## splitting of adsorbed O₂ into 2 adsorbed oxygen atoms on the ruthenium (0001) surface carrying 1.9 cyclopentadienyl groups per square nanometer, 1.59 nm² cell
optB88-vdW//rev-vdW-DF2 results
remark: the same calculation in rev-vdW-DF2 missed its lab check on clean surfaces' barriers; any barrier to entering the layer is left out; the saddle is mainly another motion than the bond's breaking
saddle-point energy with respect to the gaseous reactant: -2.27 eV

## splitting of adsorbed O₂ into 2 adsorbed oxygen atoms on the rhodium (111) surface carrying 1.3 cyclopentadienyl groups per square nanometer, 1.57 nm² cell
optB88-vdW//rev-vdW-DF2 results
remark: the same calculation in rev-vdW-DF2 missed its lab check on clean surfaces' barriers; any barrier to entering the layer is left out
saddle-point energy with respect to the gaseous reactant: -1.83 eV

## loss of one Br atom from adsorbed MoO₂Br₂ to the Mo(110) surface, leaving MoO₂Br* and Br*, at a C₂H₅ precoverage of 3.6 per nm², 1.12 nm² cell
rev-vdW-DF2 results
remark: this method missed its lab check on clean surfaces' barriers; the barrier may be too high, as the path starts above the reactants' lowest state; the saddle has no imaginary mode on a rigid slab; the layer rearranges into a higher form than its reference, and a lower one may exist
saddle-point energy with respect to the gaseous reactant: -3.70 eV
change in transition-state energy from the clean surface, with both energies relative to the gas: 1.48 eV